Simulation summary

Task: estimate the r2SCAN result for monoclinic RuAsTe (100) [No. 14] (terminated by Te over Ru).
Answer: outward displacement of the outermost Te atoms relative to the slab centre 0.04 Å

Q: What does r2SCAN give for monoclinic Fe8Al2Si (112) [No. 12] (terminated by Fe8Al2Si over Fe8Al2Si)?
A: The outward displacement of the outermost Al atoms relative to the slab centre is 0.11 Å and the outward displacement of the outermost Si atoms relative to the slab centre is 0.00 Å.

Task: estimate the r2SCAN result for tetragonal Hf4TiN5 (100) [No. 87] (terminated by HfN over HfN and TiN).
Answer: outward displacement of the outermost N atoms relative to the slab centre 0.00 Å and outward displacement of the outermost Hf atoms relative to the slab centre -0.12 Å

Q: What does r2SCAN give for tetragonal ZrVSi (101) [No. 129] (terminated by half a plane of Si over V)?
A: The outward displacement of the outermost Si atoms relative to the slab centre is -0.12 Å.

Q: What does r2SCAN+rVV10 give for the (100) surface of CsSeCN [Pnma] (ending in Se over CsC)?
A: The outward displacement of the outermost Se atoms relative to the slab centre is 0.00 Å.

Q: What does r2SCAN give for tetragonal CuAl2AsSe2 (100) [No. 119] (terminated by CuAl2AsSe2 over CuAl2AsSe2)?
A: The outward displacement of the outermost Cu atoms relative to the slab centre is -0.66 Å, the outward displacement of the outermost Al atoms relative to the slab centre is -0.59 Å and the outward displacement of the outermost As atoms relative to the slab centre is 0.25 Å.

Q: What does r2SCAN give for hexagonal Mg3In (10-11) [No. 194] (terminated by 2 Mg over MgIn)?
A: The outward displacement of the outermost Mg atoms relative to the slab centre is -0.08 Å.

Task: estimate the r2SCAN result for tetragonal Pt2CuZn (112) [No. 139] (terminated by Pt2CuZn over Pt2CuZn).
Answer: outward displacement of the outermost Pt atoms relative to the slab centre -0.06 Å, outward displacement of the outermost Zn atoms relative to the slab centre 0.03 Å and outward displacement of the outermost Cu atoms relative to the slab centre 0.01 Å

Q: What does r2SCAN give for tetragonal NdRu2P2 (101) [No. 139] (terminated by P over Ru)?
A: The outward displacement of the outermost P atoms relative to the slab centre is 0.00 Å.

Task: estimate the r2SCAN+rVV10 result for the (101) surface of ZnSnSb2 [I-42d] (ending in half a plane of Sb over Zn).
Answer: outward displacement of the outermost Sb atoms relative to the slab centre -0.17 Å

Q: What does r2SCAN give for orthorhombic SrCa2Zn4 (101) [No. 71] (terminated by half a plane of Sr over Ca)?
A: The outward displacement of the outermost Sr atoms relative to the slab centre is -0.09 Å.

Q: What does r2SCAN give for the (100) surface of Ga7AlP8 [F-43m] (ending in half a plane of Ga over 4 P)?
A: The outward displacement of the outermost Ga atoms relative to the slab centre is -1.07 Å.